According to DFT-r2SCAN, a hexagonal NbCrGe(0001) slab [P-62m] (outermost layer Nb3Ge, subsurface Cr3Ge2 and, on the other side, outermost layer Cr3Ge2, subsurface Nb3Ge) has a mean specific surface energy of 2.17 J/m^2 and a mean surface stress (f_xx + f_yy)/2 (tension positive) of 1.4 N/m. At the DFT-r2SCAN level, a monoclinic Cd2OS(30-1) slab [Cm] (outermost layer OS (out of CdO2S2), subsurface 2 Cd and, on the other side, outermost layer CdOS (out of CdO2S2), subsurface Cd) shows a mean specific surface energy of 0.64 J/m^2, an energy of filled surface states above the top of the valence band of 0.64 eV and a mean surface stress (f_xx + f_yy)/2 (tension positive) of 0.4 N/m. At the DFT-r2SCAN level, an orthorhombic Y4CS2(010) slab [Cmmm] (outermost layer Y2C, subsurface Y and, on the other side, outermost layer Y, subsurface 2 S) shows a mean specific surface energy of 0.87 J/m^2 and a mean surface stress (f_xx + f_yy)/2 (tension positive) of 1.2 N/m. At the r2SCAN+rVV10 level, a monoclinic Hg2CdTe3(110) slab [Cc] (outermost layer Hg, subsurface Te and Cd and, on the other side, outermost layer Te, subsurface Hg, Te, Hg, Te, Hg, Te and Cd) shows a mean specific surface energy of 0.38 J/m^2 and a mean surface stress (f_xx + f_yy)/2 (tension positive) of 0.1 N/m. According to DFT-r2SCAN, a hexagonal YCuAl(0001) slab [P-62m] (outermost layer Cu2Al3, subsurface Y3Cu and, on the other side, outermost layer Y3Cu, subsurface Cu2Al3) has a mean specific surface energy of 1.58 J/m^2 and a mean surface stress (f_xx + f_yy)/2 (tension positive) of 0.8 N/m. At the DFT-r2SCAN level, a monoclinic YVOSe2(001) slab [C2/m] (outermost layer Se, subsurface V and, on the other side, outermost layer Se, subsurface Y) shows a mean specific surface energy of 0.71 J/m^2 and a mean surface stress (f_xx + f_yy)/2 (tension positive) of 1.0 N/m. At the DFT-r2SCAN level, an orthorhombic YHf2Sn(110) slab [Cmcm] (outermost layer Hf, subsurface Hf and Y and, on the other side, outermost layer Y, subsurface Sn) shows a mean specific surface energy of 1.78 J/m^2 and a mean surface stress (f_xx + f_yy)/2 (tension positive) of 1.1 N/m. At the DFT-r2SCAN level, a rhombohedral Ti8C5(10-11) slab [R-3m] (outermost layer 4 Ti, subsurface 3 C and, on the other side, outermost layer 2 C, subsurface 4 Ti) shows a mean specific surface energy of 3.46 J/m^2 and a mean surface stress (f_xx + f_yy)/2 (tension positive) of -0.6 N/m. At the DFT-r2SCAN level, a C15 LaPt2(111) slab (outermost layer a half-occupied layer of La, subsurface Pt and, on the other side, outermost layer a half-occupied layer of La, subsurface 3 Pt) shows a mean specific surface energy of 1.33 J/m^2 and a mean surface stress (f_xx + f_yy)/2 (tension positive) of 0.9 N/m. According to DFT-r2SCAN, the (110) surface of LaPd4Pt2 [I4/mmm] (ending in Pd over 2 Pt and, on the other side, ending in LaPd2 over Pd) has a mean specific surface energy of 1.44 J/m^2 and a mean surface stress (f_xx + f_yy)/2 (tension positive) of 2.2 N/m. According to DFT-r2SCAN, a rhombohedral MgCr3(SO4)6(10-11) slab [R3] (outermost layer 2 O, subsurface Mg, a half-occupied layer of O and S and, on the other side, outermost layer a half-occupied layer of O, subsurface 2 O) has a mean specific surface energy of 0.80 J/m^2 and a mean surface stress (f_xx + f_yy)/2 (tension positive) of 0.2 N/m. At the DFT-r2SCAN level, the (10-10) surface of Ba4Al3Ge5 [P-6m2] (ending in half a plane of Ba over AlGe3 and, on the other side, ending in half a plane of Ba over Al2Ge2) shows a mean specific surface energy of 0.78 J/m^2 and a mean surface stress (f_xx + f_yy)/2 (tension positive) of 0.7 N/m. At the DFT-r2SCAN level, a tetragonal CaMnIrGe2(101) slab [I-4m2] (outermost layer a half-occupied layer of Ca, subsurface Mn and, on the other side, outermost layer a half-occupied layer of Ca, subsurface Ir) shows a mean specific surface energy of 1.34 J/m^2 and a mean surface stress (f_xx + f_yy)/2 (tension positive) of 0.0 N/m. According to DFT-r2SCAN, the (111) surface of B2 ScCu [Pm-3m] (ending in Sc over Cu and, on the other side, ending in Cu over Sc) has a mean specific surface energy of 1.57 J/m^2 and a mean surface stress (f_xx + f_yy)/2 (tension positive) of 1.3 N/m. At the DFT-r2SCAN level, a cubic V3Al2C(100) slab [P4132] (outermost layer VC, subsurface Al and, on the other side, outermost layer Al, subsurface V) shows a mean specific surface energy of 2.76 J/m^2 and a mean surface stress (f_xx + f_yy)/2 (tension positive) of 1.3 N/m. At the DFT-r2SCAN level, a monoclinic Zn2GeAs3(13-1) slab [Cc] (outermost layer 3 As, subsurface Zn2Ge and, on the other side, outermost layer Zn2Ge, subsurface 3 As) shows a mean specific surface energy of 0.49 J/m^2 and a mean surface stress (f_xx + f_yy)/2 (tension positive) of -0.5 N/m. At the DFT-r2SCAN level, the (0001) surface of Ni3In2S2 [R-3m] (ending in In over S and, on the other side, ending in S over Ni3In) shows a mean specific surface energy of 0.60 J/m^2 and a mean surface stress (f_xx + f_yy)/2 (tension positive) of 1.1 N/m. According to DFT-r2SCAN, a tetragonal TmPt2Si2(001) slab [I4/mmm] (outermost layer Tm, subsurface Si and, on the other side, outermost layer Si, subsurface 2 Pt) has a mean specific surface energy of 1.73 J/m^2 and a mean surface stress (f_xx + f_yy)/2 (tension positive) of 0.0 N/m. At the DFT-r2SCAN level, an orthorhombic Hf2Ga3(010) slab [Fdd2] (outermost layer Ga, subsurface Hf and, on the other side, outermost layer Hf, subsurface Ga) shows a mean specific surface energy of 1.95 J/m^2 and a mean surface stress (f_xx + f_yy)/2 (tension positive) of 1.8 N/m. At the DFT-r2SCAN level, a cubic Sc3AlO(111) slab [Pm-3m] (outermost layer O, subsurface Sc3Al and, on the other side, outermost layer Sc3Al, subsurface O) shows a mean specific surface energy of 1.44 J/m^2 and a mean surface stress (f_xx + f_yy)/2 (tension positive) of 0.5 N/m. According to DFT-r2SCAN, a tetragonal LaPd2Si2(001) slab [I4/mmm] (outermost layer La, subsurface Si and, on the other side, outermost layer Si, subsurface 2 Pd) has a mean specific surface energy of 1.51 J/m^2 and a mean surface stress (f_xx + f_yy)/2 (tension positive) of 0.6 N/m. According to r2SCAN+U, the (001) face of piemontite (Ca2MnAl2Si3O12(OH)) (outermost layer Ca (out of CaO), subsurface 2 O, 2 O (out of O2H), SiO, Si, Mn, O, CaO, O, O, Si, 2 O, 2 Al, 2 O, Si, O, O, CaO, O, Mn, Si, SiO, O2H, 2 O, O, CaO and 2 Al and, on the other side, outermost layer H (out of O2H), subsurface O, O (out of CaO) and 2 Al) has a mean specific surface energy of 1.38 J/m^2, an energy of filled surface states above the top of the valence band of 0.20 eV and a mean surface stress (f_xx + f_yy)/2 (tension positive) of 0.1 N/m. According to DFT-r2SCAN, a tetragonal Ag2AlBSe4(102) slab [I-4] (outermost layer 2 Se, subsurface Ag2AlBSe and, on the other side, outermost layer Se, subsurface Ag2AlBSe) has a mean specific surface energy of 0.36 J/m^2, an energy of filled surface states above the top of the valence band of 0.35 eV, an offset of the empty surface band minimum below the bulk CBM of 0.16 eV and a mean surface stress (f_xx + f_yy)/2 (tension positive) of 0.3 N/m. At the DFT-r2SCAN level, a tetragonal LaNiRuSi2(001) slab [I-4m2] (outermost layer Si, subsurface NiRu and, on the other side, outermost layer La, subsurface Si) shows a mean specific surface energy of 1.37 J/m^2 and a mean surface stress (f_xx + f_yy)/2 (tension positive) of 0.8 N/m. At the DFT-r2SCAN level, a cubic NiGaCr4Se8(100) slab [F-43m] (outermost layer Ni, subsurface Cr2Se4 and, on the other side, outermost layer Cr2Se4, subsurface Ga) shows a mean specific surface energy of 0.56 J/m^2 and a mean surface stress (f_xx + f_yy)/2 (tension positive) of 0.8 N/m. According to DFT-r2SCAN, the (001) surface of NaNd2IrO6 [P21/c] (ending in NdO over NdO and, on the other side, ending in 2 O over NaIr) has a mean specific surface energy of 1.41 J/m^2 and a mean surface stress (f_xx + f_yy)/2 (tension positive) of 0.2 N/m. According to DFT-r2SCAN, a rhombohedral LaY2Ni9(10-11) slab [R-3m] (outermost layer La, subsurface Ni and, on the other side, outermost layer Ni, subsurface Y) has a mean specific surface energy of 1.70 J/m^2 and a mean surface stress (f_xx + f_yy)/2 (tension positive) of 2.7 N/m. At the DFT-r2SCAN level, a tetragonal DyB2C2(101) slab [P4/mbm] (outermost layer Dy, subsurface BC and, on the other side, outermost layer BC, subsurface BC) shows a mean specific surface energy of 1.95 J/m^2 and a mean surface stress (f_xx + f_yy)/2 (tension positive) of 1.5 N/m. According to DFT-r2SCAN, the (20-1) surface of Cu10Hg3Zn2Sn5S20 [C2] (ending in CuS (out of CuS2) over Sn, CuS2 and Hg and, on the other side, ending in S (out of CuS2) over Zn, S, Cu, S, Sn, CuS2, Hg, CuS2, Sn, S, Cu, S, Zn, CuS2 and Sn) has a mean specific surface energy of 0.52 J/m^2 and a mean surface stress (f_xx + f_yy)/2 (tension positive) of 0.3 N/m. At the DFT-r2SCAN level, an orthorhombic Zr3NiPt2ZnAl2(011) slab [Amm2] (outermost layer Zn, subsurface ZrNiAl and, on the other side, outermost layer Pt, subsurface Zr) shows a mean specific surface energy of 2.02 J/m^2 and a mean surface stress (f_xx + f_yy)/2 (tension positive) of 0.4 N/m. According to DFT-r2SCAN, an orthorhombic HfZr3N(100) slab [Pmn21] (outermost layer 2 Zr, subsurface HfZrN and, on the other side, outermost layer HfZrN, subsurface 2 Zr) has a mean specific surface energy of 2.09 J/m^2 and a mean surface stress (f_xx + f_yy)/2 (tension positive) of 2.1 N/m. According to DFT-r2SCAN, a tetragonal Mg2Ir5AlB2(210) slab [P4/mbm] (outermost layer Mg, subsurface Mg and Ir3Al and, on the other side, outermost layer Ir2B2, subsurface Ir) has a mean specific surface energy of 2.28 J/m^2 and a mean surface stress (f_xx + f_yy)/2 (tension positive) of 1.6 N/m.